Calculated properties

CdO (space group Fm-3m); PBE+D3(BJ) (remark: doubtful); DOS near EF (about ±0.4 eV) 0.044 states/eV per atom
CaZrNi6Si4 (space group P6/mmm); GGA-PBE (remark: doubtful); DOS near EF (about ±0.4 eV) 0.759 states/eV per atom
Ta3NbTi2C6 (space group Pm), +2.25% biaxial strain in the (001) plane; SCAN; DOS near EF (about ±0.4 eV) 0.315 states/eV per atom
CaMg4Y (space group P-6m2), biaxially strained by +1.6% in the (0001) plane; GGA-PBE; DOS near EF (about ±0.4 eV) 0.836 states/eV per atom
SnSi7C4Ge4 (space group P3m1); optB88-vdW; DOS near EF (about ±0.4 eV) 0.275 states/eV per atom
CoAgNi (space group P3m1); vdW-DF (remark: doubtful); DOS near EF (about ±0.4 eV) 1.202 states/eV per atom; maximum site-projected spin moment 1.760 Bohr magnetons
TaMo2N3 (space group P6_3/mmc); r²SCAN; DOS near EF (about ±0.4 eV) 0.406 states/eV per atom; ΔE vs. P-6m2 order -0.632 meV atom⁻¹
Hf3WO8 (space group Pmmm); vdW-DF-cx (remark: doubtful); DOS near EF (about ±0.4 eV) 0.390 states/eV per atom
TaAl5 (space group R-3c), +0.75% uniaxial strain parallel to [0001]; GGA-PBEsol; DOS near EF (about ±0.4 eV) 0.282 states/eV per atom; σ (uniaxial, tension positive) 1.789 GPa
VMoSSeTe2 (space group P3m1), pressure: 1 GPa; LDA; DOS near EF (about ±0.4 eV) 0.385 states/eV per atom; spin polarization near the Fermi level -19.56 %; maximum site-projected spin moment 0.691 Bohr magnetons
TiNiCo2Si2 (space group P21/c), +1.2% shear strain between [100] and [010]; GGA-PBEsol; DOS near EF (about ±0.4 eV) 0.749 states/eV per atom; elastic strain energy 0.514 meV atom⁻¹; shear stress τ 1.150 GPa
NbMo3Se2Te6 (space group Imm2); rVV10 (remark: doubtful); DOS near EF (about ±0.4 eV) 0.336 states/eV per atom
Sr3Fe2O5I2 (space group I4/mmm); GGA-PBE; DOS near EF (about ±0.4 eV) 0.285 states/eV per atom; spin polarization near the Fermi level -24.68 %; maximum site-projected spin moment 3.625 Bohr magnetons
Pb3Ti2S7 (space group I4/mmm), at the lattice parameters of Pb3Zr2S7; LDA; DOS near EF (about ±0.4 eV) 0.266 states/eV per atom
pyrite-type PdSe2; LDA; DOS near EF (about ±0.4 eV) 0.556 states/eV per atom
Hf2Zr3TaN6 (space group P3m1), -4.5% biaxial strain in the (0001) plane, other dimensions held; r²SCAN; DOS near EF (about ±0.4 eV) 0.280 states/eV per atom; elastic strain energy 113.4 meV atom⁻¹; avg. in-plane stress (+ = tension) -38.06 GPa
V2MoS6 (space group P4_2/mnm), pressure: 15 GPa; r2SCAN+rVV10; DOS near EF (about ±0.4 eV) 0.595 states/eV per atom
MnB2 (space group P6/mmm), biaxially strained by -1.5% in the (0001) plane; AM05; DOS near EF (about ±0.4 eV) 0.289 states/eV per atom; maximum site-projected spin moment 2.082 Bohr magnetons; elastic strain energy 6.696 meV atom⁻¹; avg. in-plane stress (+ = tension) -9.365 GPa; vs measured: unstrained MnB2 (P6/mmm): ordered moment = 2.6 μB (for Mn, 77 K)
AgCu3Ru2S6 (space group C2/m); AM05; DOS near EF (about ±0.4 eV) 0.669 states/eV per atom
Co4Hf4Si7 (space group I4/mmm), biaxially strained by +3% in the (001) plane; r²SCAN; DOS near EF (about ±0.4 eV) 0.405 states/eV per atom; elastic strain energy 33.35 meV atom⁻¹; avg. in-plane stress (+ = tension) 12.54 GPa
Co6ZrSiGe5 (space group P6mm), pressure: 10 GPa; WC; DOS near EF (about ±0.4 eV) 0.642 states/eV per atom
MnFe5Se6 (space group P-3m1), +2.4% biaxial strain in the (0001) plane, other dimensions held; LDA; DOS near EF (about ±0.4 eV) 1.145 states/eV per atom; spin polarization near the Fermi level -19.44 %; maximum site-projected spin moment 3.093 Bohr magnetons; avg. in-plane stress (+ = tension) 4.684 GPa
ZrTa2C3 (space group Immm); revPBE; DOS near EF (about ±0.4 eV) 0.288 states/eV per atom
Hf4Ti4Si5 (space group Cmmm), +1.5% biaxial strain in the (001) plane; GGA-PBE; DOS near EF (about ±0.4 eV) 0.905 states/eV per atom; elastic strain energy 4.189 meV atom⁻¹; avg. in-plane stress (+ = tension) 2.422 GPa
E-phase TiNiSi, +3% biaxial strain parallel to (100), zero out-of-plane strain; LDA; DOS near EF (about ±0.4 eV) 0.642 states/eV per atom
NbW3S3Se5 (space group Cm), -1% uniaxial strain along [001]; GFN1-xTB (tight binding); DOS near EF (about ±0.4 eV) 0.304 states/eV per atom; elastic strain energy 0.862 meV atom⁻¹; σ (uniaxial, tension positive) -1.597 GPa
TaWMo2Se8 (space group Pmm2); GFN1-xTB (tight binding); DOS near EF (about ±0.4 eV) 0.304 states/eV per atom
MnFePtNi (space group Pmm2), biaxially strained by -1.5% in the (001) plane; GGA-PBEsol; DOS near EF (about ±0.4 eV) 0.987 states/eV per atom; maximum site-projected spin moment 3.389 Bohr magnetons
Sn5Ge (space group Cm), +3.6% biaxial strain parallel to (010), zero out-of-plane strain; GGA-PBE; DOS near EF (about ±0.4 eV) 0.161 states/eV per atom; elastic strain energy 21.95 meV atom⁻¹; avg. in-plane stress (+ = tension) 2.553 GPa
Nb2O2F3 (space group C2/c), biaxially strained by +3% in the (001) plane; r²SCAN (remark: doubtful); DOS near EF (about ±0.4 eV) 0.380 states/eV per atom
HfZrTa2Te8 (space group P2/m), -1.2% uniaxial strain parallel to [010]; r2SCAN+D3(BJ); DOS near EF (about ±0.4 eV) 0.424 states/eV per atom; elastic strain energy 0.859 meV atom⁻¹; σ (uniaxial, tension positive) -0.796 GPa
WHf2VO8 (space group Pm), on the lattice of WTi2VO8; GGA-PBEsol; DOS near EF (about ±0.4 eV) 0.300 states/eV per atom; spin polarization near the Fermi level 49.94 %; maximum site-projected spin moment 1.194 Bohr magnetons